With SCAN, we obtain for cubic Ru-Ni-Cd compound RuNi2Cd (No. 225) a theoretical energy band gap of 0.00 eV. Calculations on orthorhombic yttrium scandium aluminum nitride YScAl2N4 (No. 25) (Pmm2 chemical order, 62% hetero-pairs) with PBEsol yield a theoretical energy band gap of 1.23 eV. With PBEsol, we obtain for α-MoB2 (P6/mmm) (on the lattice of TaB2) a theoretical energy band gap of 0.00 eV. Experimentally, unstrained MoB2 (hexagonal, P6/mmm) has a band gap of 0 eV (metallic, no gap). With RPBE, we obtain for tetragonal Ge1 Mn1 Te4 Tl2 (No. 121) (+1.2% isotropic strain within the (001) plane) a theoretical energy band gap of 0.20 eV.